When the (100) surface of Sr8Ag (space group I4/mmm) (6.8 Å film) is calculated with HSE (remark: doubtful: it includes the strain energy of another functional's geometry), the surface formation energy is 0.30 J/m2.